Computed values

GGA-PBEsol predicts that Rb3AlGa2Bi3H3 in R3 has an atomic volume of 27.2 Å^3/atom.

r²SCAN predicts that monoclinic Sr$_2$ZnAl$_6$ in C2/m has an atomic volume of 21.6 Å^3/atom.

r²SCAN gives tetragonal GaAl$_4$As$_5$ in I$\bar{4}$m2 an atomic volume of 22.9 Å^3/atom.

MS-B86bl predicts that Cs2K2OI2 in I4/mmm has an atomic volume of 45.5 Å^3/atom.

GGA-PBEsol predicts that rhombohedral Cd$_2$Mg$_2$SeTe$_3$ in R3m has an atomic volume of 32.2 Å^3/atom.

r²SCAN gives rhombohedral MgHg$_6$Te$_7$ in R3m (ε_[0001] = +0.8%, uniaxial) an atomic volume of 35.4 Å^3/atom.

PET-OMat-S (machine-learned potential) gives orthorhombic Ni$_3$PtAl$_4$ in Pmmm an atomic volume of 12.8 Å^3/atom.

HSE predicts that α-TiCu$_4$ has an atomic volume of 12.6 Å^3/atom.